Compound; Symmetry; Method; Result
La2SbN; P4/nmm; r2SCAN+rVV10; "average Bader volume per La atom 22.5 Å^3; average Bader volume per Sb atom 47.2 Å^3; average Bader volume per N atom 15.1 Å^3"
La2MgAg4Al3; P-4m2; DFT (r2SCAN); "average Bader volume per La atom 24.2 Å^3; average Bader volume per Mg atom 7.4 Å^3; average Bader volume per Ag atom 29.8 Å^3; average Bader volume per Al atom 14.9 Å^3"
MgIn3Bi2; I41/amd; r2SCAN+rVV10; "average Bader volume per Mg atom 8.4 Å^3; average Bader volume per In atom 27.7 Å^3; average Bader volume per Bi atom 38.5 Å^3"
SrAu6Sn2; P4/mmm; DFT (r2SCAN); "average Bader volume per Sr atom 20.6 Å^3; average Bader volume per Au atom 21.8 Å^3; average Bader volume per Sn atom 23.6 Å^3"